With DFT-PBEsol, we obtain for orthorhombic Mg2Pb2SeTe3 (#47) an electronic DOS in a window of about ±0.2 eV centered on the Fermi energy of 0.054 states/eV per atom.
Calculations on monoclinic NiPt2RuSi4 (#6) with DFT-r2SCAN yield an electronic DOS in a window of about ±0.2 eV centered on the Fermi energy of 0.342 states/eV per atom.
Calculations on rhombohedral ZrMgAs2 (#166) with DFT (LDA) yield an electronic DOS in a window of about ±0.2 eV centered on the Fermi energy of 0.213 states/eV per atom and an average Fermi velocity of 6.142 10⁵ m/s.
Calculations on half-Heusler LiInSn (F-43m) with DFT-PBE (remark: doubtful) yield an electronic DOS in a window of about ±0.2 eV centered on the Fermi energy of 0.062 states/eV per atom.
With DFT-PBE, we obtain for rhombohedral SnFe3Si (#160) (under biaxial strain of +1% in the (0001) plane) an electronic DOS in a window of about ±0.2 eV centered on the Fermi energy of 0.649 states/eV per atom, a near-E_F spin polarization of -5.92 %, a maximum spin magnetic moment on a single atom of 2.017 μB, a strain energy per atom of 2.390 meV atom⁻¹ and a mean in-plane normal stress in the tension-positive convention of 2.899 GPa.
With DFT (LDA), we obtain for MoReS4 (P-6m2) (on the lattice of MoReSe4) an electronic DOS in a window of about ±0.2 eV centered on the Fermi energy of 0.448 states/eV per atom.
With DFT (LDA), we obtain for hexagonal ZnSiN2 (#187) an electronic DOS in a window of about ±0.2 eV centered on the Fermi energy of 0.392 states/eV per atom.
Experimentally, unstrained CrN (phase not stated) has an ordered moment of 2.36 μB (for Cr, 4.2 K, low-temperature distorted phase, neutron diffraction). With AM05, we obtain for hexagonal CrN (#194) (lattice parameters set to MoN values) an electronic DOS in a window of about ±0.2 eV centered on the Fermi energy of 0.958 states/eV per atom, an average Fermi velocity of 2.854 10⁵ m/s, a near-E_F spin polarization of 16.80 % and a maximum spin magnetic moment on a single atom of 0.476 μB.
Calculations on LaGe (Pnma) (on the lattice of LaSi) with WC yield an electronic DOS in a window of about ±0.2 eV centered on the Fermi energy of 0.836 states/eV per atom.
Calculations on ZrTaSi4 (Amm2) with DFT-PBEsol yield an electronic DOS in a window of about ±0.2 eV centered on the Fermi energy of 0.445 states/eV per atom.
Calculations on hexagonal Pd5La (#191) (under biaxial strain of -3% in the (0001) plane) with SCAN yield an electronic DOS in a window of about ±0.2 eV centered on the Fermi energy of 0.654 states/eV per atom, a strain energy per atom of 27.42 meV atom⁻¹ and a mean in-plane normal stress in the tension-positive convention of -9.014 GPa.
Calculations on orthorhombic Ag3Zn (#65) (lattice parameters set to AuAg3 values) with DFT-PBEsol (remark: doubtful) yield an electronic DOS in a window of about ±0.2 eV centered on the Fermi energy of 0.307 states/eV per atom and an average Fermi velocity of 9.767 10⁵ m/s.
Calculations on monoclinic Ni4PdCoFe2 (#12) (-1.5% [010] uniaxial strain) with DFT-PBE yield an electronic DOS in a window of about ±0.2 eV centered on the Fermi energy of 0.745 states/eV per atom, a near-E_F spin polarization of -59.23 %, a maximum spin magnetic moment on a single atom of 2.906 μB, a strain energy per atom of 1.199 meV atom⁻¹ and a σ (uniaxial, tension positive) of -2.112 GPa.
Calculations on tetragonal NbGe2 (#139) with PBE+SOC yield an electronic DOS in a window of about ±0.2 eV centered on the Fermi energy of 0.312 states/eV per atom and an average Fermi velocity of 6.891 10⁵ m/s.
With LDA (VWN), we obtain for NbRu2Al (P4/mmm) an electronic DOS in a window of about ±0.2 eV centered on the Fermi energy of 0.307 states/eV per atom and an average Fermi velocity of 4.516 10⁵ m/s.
With DFT-r2SCAN, we obtain for orthorhombic TiNaSSe (#25) (under biaxial strain of +1% in the (001) plane) an electronic DOS in a window of about ±0.2 eV centered on the Fermi energy of 0.259 states/eV per atom, an average Fermi velocity of 0.889 10⁵ m/s, a near-E_F spin polarization of 99.27 % and a maximum spin magnetic moment on a single atom of 0.925 μB.